CsRh$_{3}$S$_{6}$ [P$\bar{3}$1m] by r²SCAN -> enthalpy of formation -0.66 eV atom⁻¹
SrCd2O3 [P-3m1] by HSE06 -> enthalpy of formation -1.59 eV atom⁻¹
NaAsTe$_{2}$ [C2] by r²SCAN+rVV10 -> enthalpy of formation -0.42 eV atom⁻¹
ZrNiSi [Pnma] by r²SCAN -> enthalpy of formation -0.94 eV atom⁻¹
MgGa$_{2}$Se$_{4}$ [P$\bar{3}$m1] by r²SCAN+rVV10 -> enthalpy of formation -0.92 eV atom⁻¹
MoIrB$_{2}$ [Imm2] by r²SCAN+rVV10 -> enthalpy of formation -0.26 eV atom⁻¹
anti-Ruddlesden-Popper Ba$_{4}$Sb$_{2}$O [I4/mmm] by r²SCAN+rVV10 -> enthalpy of formation -1.81 eV atom⁻¹
Pd$_{2}$Al [Pnma] by rev-vdW-DF2 -> enthalpy of formation -0.83 eV atom⁻¹
Rb2Te [P63/mmc] by r²SCAN -> enthalpy of formation -1.18 eV atom⁻¹
PdCuAl$_{4}$ [P4/mmm] by r²SCAN -> enthalpy of formation -0.42 eV atom⁻¹
Ra$_{2}$BaI$_{3}$F$_{3}$ [Pmmn] by r²SCAN -> enthalpy of formation -3.16 eV atom⁻¹
Tl$_{4}$ZnCl$_{6}$ [R$\bar{3}$c] by r²SCAN+rVV10 -> enthalpy of formation -1.26 eV atom⁻¹
ordered Cs$_{0.5}$Rb$_{0.5}$MgH$_{3}$ [Fm$\bar{3}$m] by r²SCAN -> enthalpy of formation -0.30 eV atom⁻¹
MnGe$_{3}$Te$_{4}$ [P3m1] by r²SCAN+rVV10 -> enthalpy of formation -0.14 eV atom⁻¹
KBrCl2 [Pbca] by r²SCAN+rVV10 -> enthalpy of formation -1.26 eV atom⁻¹
La7Lu [Fm-3m] by LDA -> enthalpy of formation 0.01 eV atom⁻¹
InTiTaO$_{6}$ [Pc] by HSE06 -> enthalpy of formation -2.68 eV atom⁻¹
LiDyPb$_{2}$ [P4/mmm] by r²SCAN -> enthalpy of formation -0.42 eV atom⁻¹
CaAu2 [Imma] by r²SCAN+rVV10 -> enthalpy of formation -0.72 eV atom⁻¹
HfP [P63/mmc] by r²SCAN -> enthalpy of formation -1.35 eV atom⁻¹
PbBi$_{2}$O$_{3}$(TeO$_{3}$) [Cmc2$_{1}$] by r²SCAN -> enthalpy of formation -1.25 eV atom⁻¹
Ga2O3 [Pmn21] by r²SCAN -> enthalpy of formation -2.02 eV atom⁻¹ [observed: Ga2O3 (C2/m): formation enthalpy -1089 kJ/mol (298.15 K)]
LaRuSn [P4/nmm] by GGA-PBEsol -> enthalpy of formation -0.52 eV atom⁻¹
Sr$_{2}$HgSn [Fm$\bar{3}$m] by r²SCAN+rVV10 -> enthalpy of formation -0.76 eV atom⁻¹